AuK2CsO2 (Pnma)
functional: r2SCAN
average Bader volume per Cs atom: 35.5 Å3
average Bader volume per K atom: 20.2 Å3
average Bader volume per Au atom: 32.6 Å3
average Bader volume per O atom: 17.2 Å3

Zr6MnP2 (P-62m)
functional: r2SCAN
average Bader volume per Zr atom: 17.0 Å3
average Bader volume per Mn atom: 21.4 Å3
average Bader volume per P atom: 23.9 Å3

Sc6Sn2CO (Fm-3m)
functional: r2SCAN
average Bader volume per Sc atom: 11.9 Å3
average Bader volume per Sn atom: 39.0 Å3
average Bader volume per C atom: 17.0 Å3
average Bader volume per O atom: 12.8 Å3

Cu2ZnSnTe3Se (Cm)
functional: r2SCAN+rVV10
average Bader volume per Cu atom: 16.5 Å3
average Bader volume per Zn atom: 16.6 Å3
average Bader volume per Sn atom: 25.1 Å3
average Bader volume per Te atom: 36.6 Å3
average Bader volume per Se atom: 29.9 Å3

FeB12H12 (P-1)
functional: r2SCAN+rVV10
average Bader volume per Fe atom: 11.5 Å3
average Bader volume per B atom: 6.6 Å3
average Bader volume per H atom: 10.4 Å3

Ga2IrRu (P4/mmm)
functional: r2SCAN
average Bader volume per Ru atom: 15.9 Å3
average Bader volume per Ir atom: 18.2 Å3
average Bader volume per Ga atom: 10.2 Å3

Mg3ZnGa3Ge2 (P-62m)
functional: r2SCAN
average Bader volume per Mg atom: 6.8 Å3
average Bader volume per Zn atom: 20.2 Å3
average Bader volume per Ga atom: 20.4 Å3
average Bader volume per Ge atom: 30.7 Å3

PtTiHf2 (P4/mmm)
functional: r2SCAN
average Bader volume per Hf atom: 17.8 Å3
average Bader volume per Ti atom: 14.7 Å3
average Bader volume per Pt atom: 25.3 Å3

GaTeSe2 (P1)
functional: r2SCAN+rVV10
average Bader volume per Ga atom: 14.9 Å3
average Bader volume per Te atom: 33.0 Å3
average Bader volume per Se atom: 33.7 Å3

Ga3IrEu2 (P63/mmc)
functional: r2SCAN
average Bader volume per Eu atom: 19.1 Å3
average Bader volume per Ir atom: 24.8 Å3
average Bader volume per Ga atom: 18.6 Å3

CrMgAgCl6 (P-31c)
functional: r2SCAN+U
average Bader volume per Ag atom: 19.7 Å3
average Bader volume per Mg atom: 5.5 Å3
average Bader volume per Cr atom: 9.2 Å3
average Bader volume per Cl atom: 27.7 Å3

Mg3CoPt12 (P4/mmm)
functional: r2SCAN
average Bader volume per Mg atom: 4.9 Å3
average Bader volume per Co atom: 9.8 Å3
average Bader volume per Pt atom: 17.9 Å3

SnCs4S4 (P42/nmc)
functional: r2SCAN+rVV10
average Bader volume per Cs atom: 40.6 Å3
average Bader volume per Sn atom: 16.9 Å3
average Bader volume per S atom: 39.8 Å3

Cr5P3 (P63/mcm)
functional: r2SCAN
average Bader volume per Cr atom: 9.9 Å3
average Bader volume per P atom: 15.2 Å3

Au5Al3 (P4/mmm)
functional: r2SCAN
average Bader volume per Au atom: 21.9 Å3
average Bader volume per Al atom: 7.2 Å3

Hf5CrRu4 (Pmma)
functional: r2SCAN
average Bader volume per Hf atom: 13.4 Å3
average Bader volume per Cr atom: 17.7 Å3
average Bader volume per Ru atom: 21.1 Å3